Computed values

Within HSE06, interstitial Ag near the interface of amorphous Al2O3 on amorphous InGaZn4O7 (0.1 Å into the amorphous InGaZn4O7 from interface 1, bonded to 4 O at charge +3, bonded to 4 O + 1 Zn at charge +1) (remark: one site in one model; the glass itself may hold the carrier; not converged with the cell's size; its depth differs with its charge; includes rebonding) is found to have a vertical charge transition level above the VBM of amorphous InGaZn$_{4}$O$_{7}$ (charge +3 → +2) of 1.99 eV, a relaxation energy after the vertical transition from charge +3 to +2 of 1.44 eV and a ΔQ (+3/+2) of 7.6 amu^½ Å.